LaAuAl3 (I4mm), (100) surface, 6.6 Å film by GGA-PBE => mean distance to the nearest neighbour 2.725 Å, distance between the film's outermost nuclei 4.665 Å, shortest distance between two atoms 2.482 Å